DFT-r2SCAN predicts that an O atom (bonded to 3 In; to 4 In without the defect; 1.60 Å from the defect) at interstitial H (charge +1; as a hydroxyl; nearest metals In at 2.6 Å, In at 2.6 Å, In at 2.6 Å, In at 2.8 Å and In at 3.2 Å) in non-crystalline In-Ga oxide of metal composition In:Ga = 3:1 (remark: such values missed their lab check; a learned potential made the glass; includes a lasting rearrangement of the glass) has a ¹⁷O quadrupolar coupling constant C_Q of -1.71 MHz and a quadrupolar asymmetry parameter ηQ of 0.49. optB88-vdW//rev-vdW-DF2 gives the reaction Ti(CH3)2Cp2* → Ti(cyclo[CCHCHCHCH])(CH3)2(Cp)* + H* on Si-terminated C54-TiSi2(111) precovered with 8.8 Cl per nm² (periodic surface cell of 1.82 square nanometres) (remark: the same calculation in rev-vdW-DF2 missed its lab check on clean surfaces' barriers; the barrier may be far too high, as the path may not begin at the reactant's lowest pose; the surface itself rearranges; counts from the reactant's rearranged layer; the top may be too high, as its layer is in a higher form than the reactant's; may include a further rebuilding of the surface; it binds differently on the clean surface) a transition-state energy relative to that on the clean surface, both referenced to the gas phase of 1.56 eV. r²SCAN+rVV10 predicts that the band of the wag of NH2 bonded to Si (3 modes per cell) at the reacting site before the step N-H* + SiMe3(NMe2) → N-SiMe3* + HNMe2 on Si(100)-(2×1) with 0.5 ML NH₂ and 0.5 ML H (one of each on every dimer, NH₂ all on one side of the row) (slab model with a cell area of 1.2 nm²) has a harmonic wave number of the lowest-energy mode in the band of 532 cm-1 and a position of the band's highest-lying mode in the harmonic approximation of 547 cm-1. RPBE on rescaled PBEsol geometries gives the B step (close-packed, with a triangular microfacet) on the (111) surface of Ni (Fm-3m) (unreconstructed, one layer high, from the vicinal (331) surface with terraces 5.0 Å wide) (remark: such dipoles came out smaller than the few measured ones) an electric dipole moment of one repeat length of step (positive for work function change ΔΦ < 0) of 0.145 D. LAK on r²SCAN geometries predicts that an O atom (bonded to 1 Ga and 3 Zn; 2.76 Å from the defect) at an O vacancy holding one H (charge -1; as H on metal; the missing O was bonded to 2 In and 1 Ga; nearest metals Ga at 2.0 Å, In at 2.4 Å, In at 2.4 Å, Zn at 3.1 Å and Ga at 3.1 Å) in In-Ga-Zn oxide (amorphous, 2:1:3 metal atomic ratio) (remark: such values missed their lab check; a learned potential made the glass; it may ionize in a larger cell; metals trap two of the electrons, and in HSE06 such forms are almost never as stable as charge +1; includes a lasting rearrangement of the glass) has a ¹⁷O quadrupolar coupling constant C_Q of -2.87 MHz. RPBE//rev-vdW-DF2 predicts that the reaction SiH3N(CH3)2* → N(CH3)2* + SiH3* on Co/Si-terminated CoSi(100) precovered with 3.4 N(CH3)2 per nm² (periodic surface cell of 1.17 square nanometres) (remark: the barrier may be too high, as the path starts above the reactants' lowest state) has a transition-state energy referenced to the vapor-phase reactant of 2.34 eV and a transition-state energy relative to that on the clean surface, both referenced to the gas phase of 2.10 eV. r²SCAN + T-matrix and Boltzmann transport predicts that Ni on Al's site in wurtzite AlN (P63mc) (charge -1, 2 unpaired electrons, no free-carrier scattering, 1e20 defects/cm³, averaged over directions) (remark: this method missed its lab check on dopants that give free carriers; the defect's scattering is probably a little low; leaves out scattering by the defect's spin or reorientation) has a κ_lat at room temperature with the defect modeled as a pure force-constant perturbation of 159 W m⁻¹ K⁻¹. DFT-r2SCAN gives a Zn atom (bonded to 4 O; 3.06 Å from the defect) at an O vacancy (charge 0; the missing O was bonded to 1 In, 2 Ga and 1 Zn; nearest metals In at 1.6 Å, Ga at 1.6 Å, Ga at 2.7 Å, Zn at 3.1 Å and Ga at 3.2 Å) in In-Ga-Zn oxide (amorphous, 3:2:1 metal atomic ratio) (remark: such values missed their lab check; a learned potential made the glass; the structure isn't a minimum in HSE06) a ⁶⁷Zn quadrupole coupling constant (C_Q) of 38.3 MHz and a quadrupolar asymmetry parameter ηQ of 0.44.